DFT results

Formula; Case; Functional; Remark; Energy of the transition state less that on the clean surface, both relative to the gas [eV]
dissociation of Rh(acac)3* into Rh(acac)2* and acac* on Rh(111) with 5.1 preadsorbed O atoms per nm²; 1.57 nm² cell, acac: acetylacetonate; optB88-vdW//rev-vdW-DF2; "the same calculation in rev-vdW-DF2 missed its lab check on clean surfaces' barriers; DFT didn't follow the whole path; the clean surface's value is doubtful"; 1.07